Calculated properties

At the rev-vdW-DF2 level, Co substituting for Mn in H2MnO2 (C2/m) (1 in 6) shows a M_tot per cell of 1.998 Bohr magnetons and a largest single-site spin moment (m_max) of 4.462 Bohr magnetons.

At the PBE0@PBE level, the (010) face of cesium gallium selenide CsGaSe₃ (P2₁/c, no. 14) (19.2 Å film) shows an electron affinity of 1.81 eV.

According to rigid-ion Morse (force field), the (010) face of magnesium zinc oxide MgZn₃O₄ (Cm, no. 8) (4.9 Å film) has an E_surf of 1.27 J/m^2.

At the PBE level, Bi substituting for Ca in CsCaCl3 (Cmmm) (under -1.5% of biaxial strain in the (110) plane (on the ordered crystal's own axes), 1 in 6) shows a M_tot per cell of 1 Bohr magnetons and a largest single-site spin moment (m_max) of 0.279 Bohr magnetons.

At the r2SCAN level, a (100)-oriented slab of manganese aluminum germanide MnAlGe (about 10 Å thick, with Cr for the outermost Mn) shows an electronic density of states near the Fermi level (within about 0.2 eV) of 0.520 states/eV per atom, a DOS spin polarization near EF of 11.13 % and a largest single-site spin moment (m_max) of 3.295 Bohr magnetons.

At the PBE level, Al substituting for In (site 2 of 2) in InGa2N3 (P3m1) (1 in 6) shows a lattice parameter a of 3.311 Å, a lattice constant c of 16.22 Å, an average distance from the impurity site to the 4 nearest atoms of 1.898 Å and a per-atom volume change ΔV/V0 of -2.487 %.

According to vdW-DF-C09, a neutral Se vacancy (site 4 of 4) in SnGe3Se4 (Pm) (32-atom cell, from the pure elements) (remark: doubtful: it includes the strain energy of another functional's geometry) has a formation energy E_f of 2.43 eV.

According to LDA, the (10-10) surface of AlVC2 (P63mc) (5.7 Å film) has an ionization potential of 5.45 eV.

According to HSE06@PBE, the (001) face of theta-Al₂O₃ (16.5 Å film) has a calculated bandgap of 4.59 eV. Experimentally, bulk Al2O3 (θ, C2/m) has a band gap of 7.4 eV.

According to PBE, intermetallic SrCaMg₄ (P6₃mc, no. 186) has an average volume per atom of 29.8 A^3/atom.

At the optB86b-vdW level, a sheet of 2H-WTe2 (P63/mmc) (3 layers) shows an ionization potential of 4.80 eV.

According to HSE06@PBE, Ag substituting for K in perovskite KMgF3 (Pm-3m) (1 in 7) has a calculated max. energy gap near EF of 6.585 eV and a calculated energy gap between occupied and unoccupied states of 6.585 eV.

At the LDA level, Mg2CuZnO4 (Pmmm) (remark: doubtful: the cell and its end members may not have kept one structure) shows an excess enthalpy over a mechanical mixture of Pmmm Mg₃ZnO₄ and Pmmm Cu₃ZnO₄ of 3.175 meV atom⁻¹.

At the MACE-MPA-0 (machine-learned potential) level, the point defect Sb_Se (next to 2 Sn and 1 Zr) in zirconium tin selenide ZrSnSe₄ (P2/m, no. 10) (1 in 16) (remark: doubtful: it includes the strain energy of another functional's geometry) shows an energy of substitution of 1.31 eV.

At the RPBE level, MoCoSi (F-43m) (remark: doubtful: it includes the strain energy of another functional's geometry) shows a formation enthalpy of -0.12 eV per atom.

At the r2SCAN level, the point defect La_Ba in Ba₂H₃NO₆ (P-62m, no. 189) (1 in 4) shows a M_tot per cell of 1 Bohr magnetons and a largest single-site spin moment (m_max) of 0.255 Bohr magnetons.